{"formula": "wet-etch step in which aqueous HF2⁻ and NH4⁺ together break the Si-O bond of the SiO2 model Si(OSiH3)2F-OSiH3", "case": "3 additional explicit water molecules, 1 M preassociated etchant, associative pathway", "xc": "ωB97M-V/C-PCM//B3LYP-D4", "remark": "this method missed its lab check", "effective activation Gibbs energy at 25 °C (maximum rise above the lowest preceding minimum, reactants included) [kJ/mol]": 60.7, "log10 of the per-bond transition state theory rate in s⁻¹ at 25 °C with 1 M preformed etchant complex": 2.2}
{"formula": "gas-phase reaction TiF4(SMe2) → TiF4 + Me2S", "xc": "r²SCAN-D4//PBE0-D3(BJ)", "remark": "not checked against measurements", "bond strength as the dissociation enthalpy at T = 298 K [kJ/mol]": 54.6}
{"formula": "amorphous SiO2 layer capped with amorphous ZrO2", "case": "heterointerface 1", "xc": "HSE06", "remark": "one small model of the interface; this method missed its lab check", "valence band offset, VBM of amorphous ZrO2 minus VBM of amorphous SiO2 [eV]": 0.78, "ΔEC = EC(a-SiO2) − EC(a-ZrO2) [eV]": 1.63}
{"formula": "reaction 5 Rh(acac)(CO)2(g) + 3 SiHCl3(g) + 11/2 H2(g) → Rh5Si3(s) + 5 CH3CCH(g) + 5 CH2CO(g) + 10 CO(g) + 9 HCl(g) + 5 H2O(g)", "case": "acac: acetylacetonate", "xc": "ωB97M(2) with measured sublimation enthalpies and rev-vdW-DF2's formation energy of the solid", "remark": "the same calculation in ωB97M-V missed its lab check", "reaction enthalpy at 298 K [eV]": 18.50}